compound; symmetry; theory; mean distance from Cd to its 6 nearest neighbours [Å]; mean distance from Zn to its 6 nearest neighbours [Å]
CdZnAu4Si2Se8; Pm; HSE06; 2.829; 2.694